Computed values

formula & symmetry & system & method & remark & result \\
\hline
(0001) face of beta-Si3N4 carrying 6.0 NH2 sites and 6.0 NH sites per nm² & - & gain peak (mostly the antisymmetric N-H stretch of weakly hydrogen-bonded NH2 bonded to Hf and Si; the higher in wavenumber of 2 such) in the infrared difference spectrum (after less before, reacting groups only, field normal to the surface, 20 cm-1 line width) of the step N-HfCl2(NH2)* + NH3 → N-HfCl(NH2)2* + HCl (earlier: HfCl4 binds at N-H and loses Cl as HCl, then NH3 replaces the grafted group's Cl with NH2, releasing HCl), 1.5 nm² cell & r²SCAN+rVV10 & such values missed their lab check in r2SCAN+rVV10; the product may have lower forms & wave number (harmonic) 3599 1/cm \\
initially clean Cu(110) surface with Cl at a coverage of 11.2 × 10¹⁴ cm⁻² & - & recoil ejection of Cu from the surface, kick along the outward normal to the Cu atom, which has 3 Cu-Cu and 3 Cu-Cl bonds to the surface and lies 0.84 Å below the highest atom, 0.72 nm² cell at 0 K, one trajectory after a recoil of 4.862 eV, the departing fragment being the kicked atoms with any ligands that hung on them, less any that have broken away & r²SCAN molecular dynamics & - & spin moment integrated in the departing fragment's atomic spheres at 14.69 fs 0.00 Bohr magnetons; spin moment integrated in the departing fragment's atomic spheres at 27.08 fs 0.00 Bohr magnetons; spin moment integrated in the departing fragment's atomic spheres at 43.12 fs 0.00 Bohr magnetons; spin moment integrated in the departing fragment's atomic spheres at 61.64 fs 0.00 Bohr magnetons; spin moment integrated in the departing fragment's atomic spheres at 80.74 fs 0.00 Bohr magnetons; spin moment integrated in the departing fragment's atomic spheres at 116.18 fs 0.00 Bohr magnetons \\
individual Ti adatom on a bare (-111)-oriented monoclinic HfO2 substrate & - & unreacted with the surface & rev-vdW-DF2 & the same calculation in r2SCAN+rVV10 missed its lab check; rests on an intact structure that is metastable against reacting with the surface & −E_ads, relative to the free atom (positive for stable adsorption) 2.89 eV \\
the aqueous cleavage of the Si-O bond of Si(OH)2F-OSi(OH)3 (a cluster model of SiO2) by F⁻ & - & 1 further explicit water, etchant at 1 mol/L, associative path & B3LYP-D4/C-PCM & this method missed its lab check; with so few waters the barrier may be far off & Gibbs free energy increase at 25 °C between the two points that define the ωB97M-V barrier 60.7 kJ mol⁻¹ \\
NiSi2 & Fm-3m & Ir migration by the vacancy mechanism, starting from Ir on Si's site and a vacancy of Si, whose lowest pair has Ir moved to Ni's site & PBEsol on r²SCAN geometries & the same calculation in r2SCAN missed its lab check; may not be converged with the cell's size; an upper bound & diffusion activation energy at constant vacancy concentration 1.60 eV \\
bare tetragonal SrTiO3(001), TiO2-ended & - & ordered monolayer of the thiol C6H6S (R-SH → RS* + H*, R = phenyl, H* on a surface anion) & BEEF-vdW on rev-vdW-DF2 geometries & not checked against measurements; a small difference, which magnifies errors; at one density or more, not every molecule is bonded to the surface; at one density or more, protons moved, so the layer isn't quite the equation's product & energy change per molecule added on taking the packing density from 3.30 to 4.95 per nm² (negative if energy is released) -0.6 eV \\
diamond(100)-(2×1), with one H on each dimer atom, after replacing 7.9 H per nm² by Br & - & reaction H(surface) + HBr(g) → Br(surface) + H2(g), 1.01 nm² cell & HSE06//r²SCAN+rVV10 & r2SCAN+rVV10 missed its lab check on metals & average reaction energy from zero to this coverage 1.15 eV; mean energy change of the reaction on going from 4.0 nm⁻² to this coverage 1.40 eV \\
H2O2-induced oxidation in water of the Ge–Si linkage in a Ge(SiH3)(OH)2–SiH3 cluster representing SiGe & - & 1 further explicit water, etchant at 1 mol/L, multistep oxidation & PBE0-D3(BJ)/SMD//B3LYP-D4 & this method missed its lab check; no saddle was found, so a constrained structure stands in for it; in ωB97M-V/SMD it lies below a neighboring minimum, so is no barrier from that side & relative free energy of TS2 at 25 °C (Ge-Si cleavage, separated reactants taken as zero) 87.9 kJ mol⁻¹ \\
2H-WS2 (P63/mmc) with Se on 2.08% of the S sites (7.7×10²⁰ cm⁻³) & - & bulk layered crystal, periodic array of neutral dopants, at the undoped r2SCAN+rVV10 lattice, no spin-orbit coupling & HSE06 on r²SCAN+rVV10 geometries & not checked against measurements & relative conduction band velocity at EF assuming one electron per dopant (doped over undoped, with the dopant-array band-folding correction) 1; conduction-band unfolding weight at the nominal Fermi energy for one electron per impurity 99 %; fraction of conduction-band weight on selenium at the level one electron per dopant would fill to 0.7 %; projected weight of the undoped conduction band on the atom to be replaced, at the level one electron per dopant would reach 0.5 % \\
O in a subsurface interstitial site below the mixed Si–Ti terminated (131) face of C54-phase TiSi2 & - & axes a < b < c, 1.4 O atoms/nm², most stable site 2.15 to 4.3 Å deep & rev-vdW-DF2 & this method missed its lab check on pure metals & energy change on absorbing O from H2O(g) and releasing H2(g) (negative if energetically favourable) 0.75 eV; energy referenced to oxygen adsorbed on the surface 2.69 eV \\
tin substituting for zinc near the interface of amorphous Al2O3 on amorphous InGaZn4O7 & - & 2.7 Å into the amorphous InGaZn4O7 from interface 2, at a site bonded to 4 O & HSE06 & one site in one model & net spin moment of the cell at charge +2 0.00 Bohr magnetons; Sn–O bond length, the shortest bond of the Sn atom, in charge state +2 1.963 Å; net atomic charge on the Sn atom from IAO population analysis, charge state +2 1.62 e \\
4H-SiC (P63mc) with Sb on 0.781% of the C sites (3.8×10²⁰ cm⁻³) & - & periodic array of neutral dopants, site beside 4 Si (hexagonal), at the undoped r2SCAN lattice, site symmetry 3m, no spin-orbit coupling & TASK on r²SCAN geometries & not checked against measurements; another form is close in energy, and other methods may prefer it; one dopant per cell can't show mixed charge states & number of conduction-band electrons per donor 1 \\
SiHF3 adsorbate on the Si termination of HfSi(210) (axis convention b < c < a) & - & - & r²SCAN+rVV10//rev-vdW-DF2 & the same calculation in rev-vdW-DF2 missed its lab check on binding energies; some starts fell apart, so it may be short-lived & free energy of adsorption with harmonic vibrational contributions at 200 °C and 10 Pa 0.04 eV; free energy of adsorption with harmonic vibrational contributions at 300 °C and 10 Pa 0.30 eV; free energy of adsorption with harmonic vibrational contributions at 400 °C and 10 Pa 0.55 eV \\
TaC & Fm-3m, cubic & interstitial S (S_i) diffusion, at rest S takes a site of C and pushes that atom out & RPBE on rescaled r²SCAN geometries & not checked against measurements; the small cell strains the interstitial, raising its energy; the small cell strains the saddle, raising its energy & activation barrier for 3D migration neglecting zero-point vibrational energy 2.78 eV; activation energy for three-dimensional migration including r2SCAN zero-point energy 2.78 eV \\
B1 MgO & - & interstitial H neighboring a B atom occupying a Mg lattice site, charge +1, spin 1/2, about Cs symmetry, nucleus: Mg with 6 O at 2.07 to 2.12 Å, 4.69 Å from the atom with the most spin & HSE06 & this charge is never the stable one; the isotropic part lacks core polarization & smallest-magnitude principal value of the ²⁵Mg hyperfine tensor -5.78 MHz; ²⁵Mg A-tensor eigenvalue ranked second by absolute value -5.78 MHz; ²⁵Mg principal hyperfine coupling constant of largest magnitude -7.61 MHz \\
HF2⁻-mediated Ta–O bond scission in the Ta2O5 model cluster TaO(OH)2-OTaO(OH)2 in water & - & 1 further explicit water, etchant at 1 mol/L, a path on which the metal first binds the new group & ωB97M-V/C-PCM//B3LYP-D4 & this method missed its lab check; the metal has fewer neighbors than in many solids, so may react far more easily than its film; the metal may hold too few waters; with so few waters the barrier may be far off; ωB97M-V's barriers on metals are below measured ones; forms with a further bridge, which can be much lower, were left out & Δ‡G at 25 °C (greatest increase from the reactants or any preceding local minimum) 77.8 kJ mol⁻¹; log10 of the Eyring rate constant per bond (s⁻¹) at 25 °C and 1 M etchant -0.8 \\
amorphous In-Ga-Zn oxide (In:Ga:Zn = 1:1:4) & - & O atom (bonded to 1 In and 3 Zn; 2.97 Å from the defect) at interstitial H (charge -1; as a hydroxyl; nearest metals Zn at 2.5 Å, Zn at 2.7 Å, Zn at 2.8 Å, Zn at 2.8 Å and Ga at 3.0 Å) & HSE06 on r²SCAN geometries & such values missed their lab check; a learned potential made the glass; metals trap two of the electrons, and in HSE06 such forms are almost never as stable as charge +1 & C_Q (e²qQ/h) of ¹⁷O 3.23 MHz \\
Cl_O defect in a-Ga-Zn-O (Ga/Zn = 1/2) & - & at an O site originally bonded to Zn at 1.90 Å, Zn at 1.92 Å, Zn at 1.95 Å, Zn at 2.04 Å & r2SCAN & a learned potential made the glass; not checked against measurements; one site in one model; may include the glass's own relaxation; includes a lasting rearrangement of the glass & Fermi level, counted upwards from the conduction band minimum, at which the ion takes two electrons and parts into a neutral O vacancy and a distant ion (charge +1) 0.01 eV \\
alpha-Al2O3 & R-3c & Pd on Al's site, charge -1, spin 1, about C3 symmetry, nucleus: O with 3 Al at 1.81 to 1.95 Å and 1 Pd at 2.18 Å, 2.18 Å from the atom with the most spin, mean of 6 alike & HSE06 & - & p contribution to the site's PAW-sphere spin magnetisation 0.081 electrons \\
pristine Ni(111) & - & surface Ni atom (bonded to 9 Ni, and to N of the adsorbate; 0.1 Å above the adsorbate-free surface's top heavy atom; one of 4 alike) beside the adsorbed product of the step N2H4 → NH2* + NH2* (N2H4 dissociates at its N-N bond), coverage 1.20 per nm² & r²SCAN+rVV10 & the product may have lower forms & shortest Ni–Ni bond 2.44 Å; length of the longest nickel–nickel bond 2.53 Å; interatomic distance of the Ni-N bond (substrate to adsorbate) 1.93 Å \\
Ge(111), with one Br on each top Ge atom & - & etch step (*Ge)3GeBr + HF(g) → (*Ge)2GeBrF + *GeH (HF breaking the Ge-Ge back bond), 1.25 nm² cell & RPBE//r²SCAN+rVV10 & not checked against measurements; other bonds change too; the product probably lies well above its usual form & product energy relative to the separated reactants 2.06 eV \\
amorphous Ga-Zn-O with Ga:Zn = 5:1 & - & O atom (bonded to 2 Ga and 1 Zn; 3.18 Å from the defect) at an O vacancy (charge 0; the missing O was bonded to 2 Ga and 1 Zn; nearest metals Zn at 1.6 Å, Ga at 1.7 Å, Ga at 1.7 Å, Ga at 3.2 Å and Ga at 3.7 Å) & r2SCAN & not checked against measurements; a learned potential made the glass; with the core hole its sign may differ & initial-state O 1s core-level binding energy shift relative to the O average in the defect-free film 0.01 eV; change in the atom's initial-state O 1s binding energy on introducing the defect -0.03 eV \\
pristine Re(0001) & - & ordered monolayer of the thiol C18H38S (R-SH → RS* + ½ H2, R = octadecyl), 3.81 molecules per nm², 1 per cell & rev-vdW-DF2 & this kind of calculation missed its lab check & d_SAM (top uncoated-surface atom to top adsorbate atom, excl. H) 17.7 Å \\
F-substituted OH/Si(111) (one OH atop each outermost Si, 7.8 OH per nm² replaced) & - & 1.15 nm² cell & r²SCAN+rVV10 & - & Q_Bader (mean) of added F bound to 1 Si -0.86 e; mean F-Si bond length for added F bonded to 1 Si 1.602 Å \\
amorphous Ga-Zn-O with Ga:Zn = 1:1 & - & Ga atom (bonded to 4 O; 2.82 Å from the defect) at an O vacancy holding one H (charge +1; as H on metal; the missing O was bonded to 2 Ga and 1 Zn; nearest metals Ga at 1.8 Å, Zn at 2.0 Å, Ga at 2.8 Å, Ga at 3.5 Å and Ga at 3.6 Å) & r2SCAN & such values missed their lab check; a learned potential made the glass & gallium-71 quadrupolar coupling C_Q 25.1 MHz; quadrupolar asymmetry parameter ηQ 0.41 \\
aqueous [Au(C2H3O2)2(H2O)2]⁺ & - & square planar, singlet, ligand bound by 2 carboxyl O; ligand, in any protonation state: acetate & ωB97M-V/SMD//B3LYP-D4 with no outer waters & - & IAO net charge q(Au) 1.51 e; mean intrinsic atomic orbital charge per acetate ligand -0.42 e; mean IAO fragment charge per aquo ligand 0.16 e; IAO partial charge of the most positively charged hydrogen atom 0.457 e \\
reaction N2H4* → 2 NH2* on Ru(10-15) precovered with 1.8 PhEt per nm² & - & 1.69 nm² cell, PhEt: ethylbenzene & optB88-vdW//rev-vdW-DF2 & the same calculation in rev-vdW-DF2 missed its lab check on clean surfaces' barriers; the clean surface's cell may differ in width & transition-state destabilisation relative to the clean surface, both energies referenced to the gas (positive = less stable) 0.62 eV \\
single interstitial Ti atom in a-La2O3 & - & charge +4, mean over cells & DD-PBE0 on r²SCAN geometries & not checked against measurements; a learned potential made the glass; a saddle is unconfirmed; a lower path may be missing; the glass settles at the lowest site, which raises the barrier & barrier to diffuse 10 Å from its lowest-energy site 8.56 eV \\
thermal ALD of TiN on N/Ti-terminated TiN(100) from Ti(CH3)Cl3, then N2H4 & - & doses: 10 Pa for 2 s then 100 Pa for 10 s, with 5 s purges & a mean-field microkinetic model on optB88-vdW//rev-vdW-DF2 (worse than guessing on published processes) & this model missed its lab check; the model lacks some of a nitride's states, so a lack of growth may be false; growth from the precursor alone may be false; the model has no sink for the precursor's carbon, so any that stays limits growth; no sign that the precursor is stable & upper temperature limit of the ALD window (scanned from 50 to 400 °C) 400 °C \\
In/Mo(100) (single adatom) & - & - & transition-state theory on r²SCAN+rVV10 with PBEsol's prefactor & this method missed its lab check on barriers; the slab's magnetism may be an artefact & site-to-site jump frequency per path along the easiest direction at 25 °C 0.069 s⁻¹; site-to-site jump frequency per path along the easiest direction at 100 °C 39 s⁻¹; site-to-site jump frequency per path along the easiest direction at 250 °C 54000 s⁻¹; site-to-site jump frequency per path along the easiest direction at 400 °C 3e+06 s⁻¹ \\
calcium-doped HfO2, antipolar orthorhombic phase (Pbca), 6.25% of cation sites doped, 3.12% of oxygen sites vacant as compensation & - & clamped to the polar phase's (001) plane at +2% biaxial strain, in its own lowest orientation, one quasi-random Hf30Ca2O62 cell & LDA & not checked against measurements & ΔE relative to the polar Pca2_1 film -36.7 meV per formula unit \\
wurtzite Al0.67Sc0.33N(0001) thin-film capacitor with its top and bottom Al(111) electrodes shorted together & - & 8 cation planes thick, ordered alloy with zigzag chains of the rarer cation, fcc Al strained to fit the film, abrupt single-domain model, polarized from bottom to top, with one N vacancy in the layer of cation plane 4 from the bottom, one per 55 Å², neutral cell & r²SCAN+rVV10 & not checked against measurements; an electrode reconstructed & vacancy formation energy E_f (N2 reference at 0 K, no correction) 4.96 eV; defect-induced change in total Bader electron population of the bottom electrode's host atoms 0.31; Bader electron transfer from the defect to the top electrode atoms 0.08 \\